Computed values

When a (110)-cut slab of RuPtP (≈8 Å thick, Pt → Ir substitution at the outermost Pt sites) is calculated with vdW-DF-cx, the workfunction is 5.05 eV. We ran HSE on the (100) surface of Ag7Al in I4/mmm (10.1 Å slab) and found that its workfunction is 4.17 eV. When the (10-10) surface of La6Ag2Zn in P-3m1 (14.1 Å film) is calculated with HSE, the workfunction is 2.76 eV. We ran r2SCAN+D3(BJ) on a two-dimensional (2D) nanosheet of Hf3SnSe6Te2 in Cm (number of layers: 1) (remark: doubtful) and found that its workfunction is 5.53 eV. We ran rVV10 on a two-dimensional (2D) nanosheet of VSiTe in P4/nmm (number of layers: 1) and found that its workfunction is 4.62 eV. We ran r2SCAN+D4 on the (001) surface of AuAl in P4/nmm (15.8 Å film) and found that its workfunction is 4.23 eV. We ran vdW-DF-cx on a neutral vacant germanium site (site 1 of 2) in a sheet of ordered Sn0.5Ge0.5Se (32-site supercell) (remark: doubtful) and found that its workfunction is 4.74 eV. When the (110) surface of ScAg4 in I4/m (4.6 Å slab) is calculated with GGA-PBEsol, the workfunction is 4.23 eV. We ran HSE on the (11-20) surface of AlB2-type BaGa2 (4.4 Å slab) and found that its workfunction is 2.62 eV. When a (0001)-cut slab of Pt3Ag2 (≈12 Å thick, Pt → Ru substitution at the outermost Pt sites) is calculated with r²SCAN (remark: doubtful), the workfunction is 5.37 eV. We ran r2SCAN+rVV10 on the (001) surface of Co5Ni2 in C2/m (5.4 Å slab) and found that its workfunction is 4.37 eV. We ran r2SCAN+rVV10+SOC on a scandium-for-zirconium substitution (site 1 of 2) in a sheet of Zr4SnSe10 (25% Sc doping) (remark: doubtful) and found that its workfunction is 6.39 eV.